Computed values

Crystal, Case, Functional, Spin multiplicity of the lowest electronic state
gaseous NHBr⁻, "in loosely held pieces, anion of: bromohydridonitrogen", ωB97M-V//ωB97X-D3(BJ), 3